harmonic transition-state theory on r²SCAN+rVV10//rev-vdW-DF2 run on the reaction PtCl2(CO)2* → PtCl2(CO)* + CO* on Si-terminated PtSi(011) (axes b < a < c) precovered with 17.7 Pt per nm², 1.58 nm² cell (remark: the same calculation in rev-vdW-DF2 missed its lab check on clean surfaces' barriers; the surface itself rearranges; an adsorbed state may be short-lived; may be too fast, as any rise to the separated fragments isn't counted) finished: 200 °C forward rate constant, log10(k/s⁻¹) = 12.7, 300 °C forward rate constant, log10(k/s⁻¹) = 12.8, 400 °C forward rate constant, log10(k/s⁻¹) = 12.8
harmonic transition-state theory on RPBE//rev-vdW-DF2 run on dissociation of adsorbed SiCH3 into adsorbed CH3 and an adsorbed Si atom on Si-terminated Mo5Si3(110) (remark: a much lower path may exist) finished: 200 °C forward rate constant, log10(k/s⁻¹) = -4.5, 300 °C forward rate constant, log10(k/s⁻¹) = -1.6, 400 °C forward rate constant, log10(k/s⁻¹) = 0.5, log10 of the reverse rate constant in s⁻¹ at 300 °C, per site at unit coverages = 5.2
harmonic transition-state theory on r²SCAN+rVV10//rev-vdW-DF2 run on decomposition Mo(OH)Cl4* → MoCl4* + OH* on MoSi2(110) (tetragonal, Mo/Si-terminated) (remark: the same calculation in rev-vdW-DF2 missed its lab check on barriers) finished: 200 °C forward rate constant, log10(k/s⁻¹) = 4.3, 300 °C forward rate constant, log10(k/s⁻¹) = 5.9, 400 °C forward rate constant, log10(k/s⁻¹) = 7.0, log10 of the reverse rate constant in s⁻¹ at 300 °C, per site at unit coverages = 2.4
harmonic transition-state theory on RPBE//rev-vdW-DF2 run on H2O2* dissociation to 2 OH* on Mo(110) pre-covered with 10.7 O atoms/nm², cell cross-section 1.12 nm^2 (remark: an adsorbed state may be short-lived; the layer has a lower arrangement that the search missed; no saddle, as the path falls straight to the products) finished: 200 °C forward rate constant, log10(k/s⁻¹) = 11.9, 300 °C forward rate constant, log10(k/s⁻¹) = 12.0, 400 °C forward rate constant, log10(k/s⁻¹) = 12.2
harmonic transition-state theory on r²SCAN+rVV10//rev-vdW-DF2 run on the reaction Rh(cyclo[C(CHCH3)CHCHCHCH])(cod)* → Rh(cod)* + cyclo[C(CHCH3)CHCHCHCH]* on Rh(111), cod: 1,5-cyclooctadiene (remark: the same calculation in rev-vdW-DF2 missed its lab check on barriers; an adsorbate's ring lies on the surface, and has nearly left its metal; the slab's lower magnetic state isn't used) finished: 200 °C forward rate constant, log10(k/s⁻¹) = 12.9, 300 °C forward rate constant, log10(k/s⁻¹) = 13.0, 400 °C forward rate constant, log10(k/s⁻¹) = 13.0
harmonic transition-state theory on RPBE//rev-vdW-DF2 run on Mo(NH3)Cl5* → Mo(NH2)Cl5* + H* on the Mo/N-terminated β-Mo2N(001) surface (remark: the path may rise further; only an estimate, as no saddle converged) finished: 200 °C forward rate constant, log10(k/s⁻¹) = 3.6, 300 °C forward rate constant, log10(k/s⁻¹) = 5.1, 400 °C forward rate constant, log10(k/s⁻¹) = 6.2, log10 of the reverse rate constant in s⁻¹ at 300 °C, per site at unit coverages = 5.7
harmonic transition-state theory on r²SCAN+rVV10//rev-vdW-DF2 run on the reaction CO* → C* + O* on Al/Cu-terminated η2-CuAl(001) (axes b < c < a) (remark: the same calculation in rev-vdW-DF2 missed its lab check on barriers; the surface itself rearranges) finished: 200 °C forward rate constant, log10(k/s⁻¹) = 0.4, 300 °C forward rate constant, log10(k/s⁻¹) = 2.3, 400 °C forward rate constant, log10(k/s⁻¹) = 3.6, log10 of the reverse rate constant in s⁻¹ at 300 °C, per site at unit coverages = -2.5, base-10 logarithm of the reactive sticking coefficient at 300 °C = -6.4
harmonic transition-state theory on RPBE//rev-vdW-DF2 run on reaction Ru(dmpd)2* → Ru(dmpd)* + dmpd* on Ru(0001) precovered with 7.5 O per nm², 1.59 nm² cell, dmpd: 2,4-dimethylpentadienyl (remark: the barrier may be far too high, as the path may not begin at the reactant's lowest pose; DFT didn't follow the whole path; the saddle is mainly another motion than the bond's breaking; may be too fast, as any rise to the separated fragments isn't counted; the reactant is unbound in this method, so this means little) finished: 200 °C forward rate constant, log10(k/s⁻¹) = -6.6, 300 °C forward rate constant, log10(k/s⁻¹) = -3.1, 400 °C forward rate constant, log10(k/s⁻¹) = -0.7
harmonic transition-state theory on r²SCAN+rVV10//rev-vdW-DF2 run on *CH3C(O)2CHC(CH)O → *CH3C(O)2CHC(C)O + *H over Ir(100) (remark: the same calculation in rev-vdW-DF2 missed its lab check on barriers) finished: 200 °C forward rate constant, log10(k/s⁻¹) = 5.2, 300 °C forward rate constant, log10(k/s⁻¹) = 6.6, 400 °C forward rate constant, log10(k/s⁻¹) = 7.6, log10 of the reverse rate constant in s⁻¹ at 300 °C, per site at unit coverages = 4.6
harmonic transition-state theory on RPBE//rev-vdW-DF2 run on the reaction Cu(cyclo[CCHCHCHCH])* → Cu* + cyclo[CCHCHCHCH]* on Cu(111) (remark: an adsorbate's ring lies on the surface, and has nearly left its metal) finished: 200 °C forward rate constant, log10(k/s⁻¹) = 6.1, 300 °C forward rate constant, log10(k/s⁻¹) = 7.2, 400 °C forward rate constant, log10(k/s⁻¹) = 8.0
harmonic transition-state theory on rev-vdW-DF2 run on reaction SiOCH3* → CH3O* + Si* on Si-terminated ZrSi2(021) (axes c < a < b) (remark: this method missed its lab check on barriers) finished: 200 °C forward rate constant, log10(k/s⁻¹) = 0.8, 300 °C forward rate constant, log10(k/s⁻¹) = 2.7, 400 °C forward rate constant, log10(k/s⁻¹) = 4.1, log10 of the reverse rate constant in s⁻¹ at 300 °C, per site at unit coverages = -0.4
harmonic transition-state theory on optB88-vdW//rev-vdW-DF2 run on cleavage of Si2H6* into SiH3SiH2* and H* on the (111) face of Ni/Si-terminated NiSi predosed with 1.3 iPr-amd per square nanometre, 1.54 nm² cell, iPr-amd: N,N'-diisopropylacetamidinate (remark: the same calculation in rev-vdW-DF2 missed its lab check on clean surfaces' barriers; an adsorbed state may be short-lived; the layer rearranges into a higher form than its reference, and a lower one may exist; the barrier may be far too high, as the top wasn't joined to the reactant; no saddle, as the path falls straight to the products) finished: 200 °C forward rate constant, log10(k/s⁻¹) = 7.7, 300 °C forward rate constant, log10(k/s⁻¹) = 8.4, 400 °C forward rate constant, log10(k/s⁻¹) = 8.9
harmonic transition-state theory on optB88-vdW//rev-vdW-DF2 run on reaction Al(CH3CH(CH2)CH3)3* → Al(CH3CH(CH2)CH3)2* + CH3CH(CH2)CH3* on Al-terminated RuAl(100) precovered with 1.9 tmm per nm², 1.61 nm² cell, tmm: trimethylenemethane (remark: the same calculation in rev-vdW-DF2 missed its lab check on clean surfaces' barriers; may be too fast, as any rise to the separated fragments isn't counted) finished: 200 °C forward rate constant, log10(k/s⁻¹) = 2.9, 300 °C forward rate constant, log10(k/s⁻¹) = 4.4, 400 °C forward rate constant, log10(k/s⁻¹) = 5.5
harmonic transition-state theory on optB88-vdW//rev-vdW-DF2 run on SiH3N(CH3)2* → SiH2N(CH3)2* + H* on the Si-terminated Mo3Si(110) surface with 3.0 CO/nm² preadsorbed, cell cross-section 1.35 nm^2 (remark: the same calculation in rev-vdW-DF2 missed its lab check on clean surfaces' barriers; may be too fast, as any rise to the separated fragments isn't counted) finished: 200 °C forward rate constant, log10(k/s⁻¹) = 12.4, 300 °C forward rate constant, log10(k/s⁻¹) = 12.6, 400 °C forward rate constant, log10(k/s⁻¹) = 12.7, log10 of the reactive sticking coefficient at 300 °C, neglecting site blocking by the layer = 0.0
harmonic transition-state theory on optB88-vdW//rev-vdW-DF2 run on CH3C(CH3)NCCH3* → CH3C(CH3)N* + CH3C* on Al-terminated Ni2Al3(10-11) (remark: the same calculation in rev-vdW-DF2 missed its lab check on barriers) finished: 200 °C forward rate constant, log10(k/s⁻¹) = 4.3, 300 °C forward rate constant, log10(k/s⁻¹) = 6.1, 400 °C forward rate constant, log10(k/s⁻¹) = 7.3, log10 of the reverse rate constant in s⁻¹ at 300 °C, per site at unit coverages = -8.5
harmonic transition-state theory on r²SCAN+rVV10//rev-vdW-DF2 run on HfHCl2(a) → HfCl2(a) + H(a) on HfN(100)-Hf/N (remark: the same calculation in rev-vdW-DF2 missed its lab check on barriers) finished: 200 °C forward rate constant, log10(k/s⁻¹) = 5.3, 300 °C forward rate constant, log10(k/s⁻¹) = 6.7, 400 °C forward rate constant, log10(k/s⁻¹) = 7.7, log10 of the reverse rate constant in s⁻¹ at 300 °C, per site at unit coverages = 8.8
harmonic transition-state theory on optB88-vdW//rev-vdW-DF2 run on the reaction SiClOCH3* → CH3O* + SiCl* on Si-terminated HfSi(210) (axes b < c < a) (remark: the same calculation in rev-vdW-DF2 missed its lab check on barriers) finished: 200 °C forward rate constant, log10(k/s⁻¹) = 7.5, 300 °C forward rate constant, log10(k/s⁻¹) = 8.5, 400 °C forward rate constant, log10(k/s⁻¹) = 9.2, log10 of the reverse rate constant in s⁻¹ at 300 °C, per site at unit coverages = 7.1
harmonic transition-state theory on rev-vdW-DF2 run on SiHBr3(ads) → SiBr3(ads) + H(ads) on C54-TiSi2(131) (Si/Ti termination, a < b < c) (remark: this method missed its lab check on barriers; it probably has a faster way to split) finished: 200 °C forward rate constant, log10(k/s⁻¹) = 12.9, 300 °C forward rate constant, log10(k/s⁻¹) = 12.9, 400 °C forward rate constant, log10(k/s⁻¹) = 12.9, log10 of the reverse rate constant in s⁻¹ at 300 °C, per site at unit coverages = 0.0, base-10 logarithm of the reactive sticking coefficient at 300 °C = 0.0
harmonic transition-state theory on r²SCAN+rVV10//rev-vdW-DF2 run on the reaction HF* → F* + H* on Ru/Si-terminated CsCl-type RuSi(110) precovered with 10.3 F per nm², 0.97 nm² cell (remark: the same calculation in rev-vdW-DF2 missed its lab check on clean surfaces' barriers; the surface itself rearranges; the layer rearranges into a lower form than its reference; the layer has a lower arrangement that the search missed; the barrier may be too high, as the path starts above the reactants' lowest state; counts from the reactant's rearranged layer; the top may be too high, as its layer is in a higher form than the reactant's; the search may have missed a lower arrangement of the layer; may include a further rebuilding of the surface; the layer is metastable; a lower path, on which other bonds change too, may exist) finished: 200 °C forward rate constant, log10(k/s⁻¹) = -9.7, 300 °C forward rate constant, log10(k/s⁻¹) = -5.7, 400 °C forward rate constant, log10(k/s⁻¹) = -3.0
harmonic transition-state theory on rev-vdW-DF2 run on the reaction Ta(CH3)3(NH)Cl2* → Ta(CH3)2(NH)Cl2* + CH3* on N-terminated ε-TaN(10-11) (remark: this method missed its lab check on barriers) finished: 200 °C forward rate constant, log10(k/s⁻¹) = 11.4, 300 °C forward rate constant, log10(k/s⁻¹) = 11.5, 400 °C forward rate constant, log10(k/s⁻¹) = 11.7, log10 of the reverse rate constant in s⁻¹ at 300 °C, per site at unit coverages = -5.0
harmonic transition-state theory on r²SCAN+rVV10//rev-vdW-DF2 run on reaction Al(CH3CH(CH2)CH3)3* → Al(CH3CH(CH2)CH3)2* + CH3CH(CH2)CH3* on Al/Ni-terminated NiAl(110) precovered with 1.2 iPr-amd per nm², 1.64 nm² cell, iPr-amd: N,N'-diisopropylacetamidinate (remark: the same calculation in rev-vdW-DF2 missed its lab check on clean surfaces' barriers; it may split as it lands; getting through the layer probably has a higher barrier; may be too fast, as any rise to the separated fragments isn't counted) finished: 200 °C forward rate constant, log10(k/s⁻¹) = 7.3, 300 °C forward rate constant, log10(k/s⁻¹) = 7.7, 400 °C forward rate constant, log10(k/s⁻¹) = 8.1
harmonic transition-state theory on optB88-vdW//rev-vdW-DF2 run on reaction Al(CH3CH(CH2)CH3)* + H* → Al* + CH3CH(CH3)CH3* on Al-terminated D023-ZrAl3(110) (remark: the same calculation in rev-vdW-DF2 missed its lab check on barriers) finished: base-10 logarithm of the per-site forward rate constant in s⁻¹ at 200 °C and unit coverages = -6.9, base-10 logarithm of the per-site forward rate constant in s⁻¹ at 300 °C and unit coverages = -3.4, base-10 logarithm of the per-site forward rate constant in s⁻¹ at 400 °C and unit coverages = -0.9, log10 of the reverse rate constant in s⁻¹ at 300 °C, per site at unit coverages = -4.7
harmonic transition-state theory on RPBE//rev-vdW-DF2 run on reaction Ti(CH3)(NH2)Cp2* → Ti(CH3)Cp2* + NH2* on N/Ti-terminated TiN(100) (remark: the barrier may be too low, as DFT didn't follow the whole path) finished: 200 °C forward rate constant, log10(k/s⁻¹) = 4.5, 300 °C forward rate constant, log10(k/s⁻¹) = 6.1, 400 °C forward rate constant, log10(k/s⁻¹) = 7.3, log10 of the reverse rate constant in s⁻¹ at 300 °C, per site at unit coverages = 13.1
harmonic transition-state theory on RPBE//rev-vdW-DF2 run on elementary step SiH3CH3* → CH3* + SiH3* on the Si-terminated tetragonal WSi2(112) slab bearing 4.0 N(CH3)2 species per nm², cell cross-section 1.24 nm^2 (remark: the barrier may be too low, as DFT didn't follow the whole path; the reactant is unbound in this method, so this means little) finished: 200 °C forward rate constant, log10(k/s⁻¹) = -9.5, 300 °C forward rate constant, log10(k/s⁻¹) = -5.6, 400 °C forward rate constant, log10(k/s⁻¹) = -2.8
harmonic transition-state theory on optB88-vdW//rev-vdW-DF2 run on reaction H2* + Cl* → HCl* + H* on Si-terminated NiSi2(111) precovered with 9.5 Cl per nm², cell cross-section 1.15 nm^2 (remark: the same calculation in rev-vdW-DF2 missed its lab check on clean surfaces' barriers; the surface itself rearranges; the barrier may be too high, as the path starts above the reactants' lowest state; the layer rearranges into a higher form than its reference, and a lower one may exist; DFT didn't follow the whole path) finished: base-10 logarithm of the per-site forward rate constant in s⁻¹ at 200 °C and unit coverages = -10.9, base-10 logarithm of the per-site forward rate constant in s⁻¹ at 300 °C and unit coverages = -7.3, base-10 logarithm of the per-site forward rate constant in s⁻¹ at 400 °C and unit coverages = -4.7, log10 of the reverse rate constant in s⁻¹ at 300 °C, per site at unit coverages = -5.7
harmonic transition-state theory on rev-vdW-DF2 run on conversion of adsorbed CH3N(CH)CH2CH(CH3)O and adsorbed oxygen into adsorbed CH3N(C)CH2CH(CH3)O and adsorbed OH on Ni(111) (remark: this method missed its lab check on barriers; only an estimate, as no saddle converged) finished: base-10 logarithm of the per-site forward rate constant in s⁻¹ at 200 °C and unit coverages = 7.8, base-10 logarithm of the per-site forward rate constant in s⁻¹ at 300 °C and unit coverages = 8.8, base-10 logarithm of the per-site forward rate constant in s⁻¹ at 400 °C and unit coverages = 9.6, log10 of the reverse rate constant in s⁻¹ at 300 °C, per site at unit coverages = 3.9
harmonic transition-state theory on r²SCAN+rVV10//rev-vdW-DF2 run on the reaction SiH2I2* → SiH2I* + I* on Si-terminated CoSi2(111) precovered with 3.6 CO per nm², 1.12 nm² cell (remark: the same calculation in rev-vdW-DF2 missed its lab check on clean surfaces' barriers) finished: 200 °C forward rate constant, log10(k/s⁻¹) = 7.9, 300 °C forward rate constant, log10(k/s⁻¹) = 8.6, 400 °C forward rate constant, log10(k/s⁻¹) = 9.1, log10 of the reverse rate constant in s⁻¹ at 300 °C, per site at unit coverages = -0.2
harmonic transition-state theory on RPBE//rev-vdW-DF2 run on *CCHCHCHCCHCHC → *CCHCHCCCHCHC + *H over Pt(111) finished: 200 °C forward rate constant, log10(k/s⁻¹) = 9.5, 300 °C forward rate constant, log10(k/s⁻¹) = 10.2, 400 °C forward rate constant, log10(k/s⁻¹) = 10.7, log10 of the reverse rate constant in s⁻¹ at 300 °C, per site at unit coverages = 6.5
harmonic transition-state theory on RPBE//rev-vdW-DF2 run on reaction chd* → cyclo[CH2CHCHCHCHCH]* + H* on Si/Ti-terminated Ti5Si3(0001), chd: 1,3-cyclohexadiene (remark: the program warned about an electronic state) finished: 200 °C forward rate constant, log10(k/s⁻¹) = 7.0, 300 °C forward rate constant, log10(k/s⁻¹) = 8.2, 400 °C forward rate constant, log10(k/s⁻¹) = 9.1, log10 of the reverse rate constant in s⁻¹ at 300 °C, per site at unit coverages = -0.2, base-10 logarithm of the reactive sticking coefficient at 300 °C = -2.7
harmonic transition-state theory on RPBE//rev-vdW-DF2 run on the reaction Al(CH3)3* → Al(CH3)2* + CH3* on Al-terminated Al3Ta(110) precovered with 8.6 Cl per nm², 1.4 nm² cell (remark: the surface itself rearranges; the layer rearranges into a lower form than its reference; the layer has a lower arrangement that the search missed; counts from the reactant's rearranged layer; the top may be too high, as its layer is in a higher form than the reactant's; may include a further rebuilding of the surface; only an estimate, as no saddle converged; the reactant is unbound in this method, so this means little) finished: 200 °C forward rate constant, log10(k/s⁻¹) = -0.3, 300 °C forward rate constant, log10(k/s⁻¹) = 1.7, 400 °C forward rate constant, log10(k/s⁻¹) = 3.1